Calculated properties

Calculations on Na3PAs2Cl2 (Fmm2) with PBEsol yield an average volume per atom of 24 Å³/atom.

With PBE, we obtain for Ba2InNbO6 (P4/mmm) an average volume per atom of 15 Å³/atom.

Calculations on SnS2 (Fd-3m) with r²SCAN+D3(BJ) yield an average volume per atom of 23 Å³/atom.

Calculations on PtCdC2 (P4/nmm) with PBE yield an average volume per atom of 14 Å³/atom.